{"compound": "Bi1 Ca4 O1 P1", "space_group": "I4mm, #107", "method": "r²SCAN shifted to the HSE06 gap", "refractive index at long wavelengths": 2.71, "electronic permittivity": 7.33, "refractive index at 589 nm": 3.16, "birefringence at long wavelengths": 0.063, "birefringence at 589 nm": 0.231, "onset of direct absorption at 1 per μm [eV]": 1.90}
{"compound": "Cu1 Se8 V4", "space_group": "F-43m, #216", "method": "DFT (r2SCAN)", "log moment slope with log volume": 0.56, "hydrostatic bulk modulus [GPa]": 65.9}
{"compound": "Ga2 Y5", "space_group": "C2/c, #15", "method": "DFT (r2SCAN)", "resistivity times mean free path along worst axis [×10⁻¹⁶ Ω m²]": 98.5, "spin polarisation of current [%]": 80}
{"compound": "As2 Ca2 Rh3", "space_group": "C2/m, #12", "method": "DFT (r2SCAN)", "resistivity times mean free path along worst axis [×10⁻¹⁶ Ω m²]": 36.9}